First-principles data

At the r²SCAN level, triclinic In3C2F (P-1) shows a heat of formation of -0.60 eV atom⁻¹.

According to r²SCAN, orthorhombic ZrFeAl4 (Cmme) has a cell volume per atom of 15.6 Å3/atom.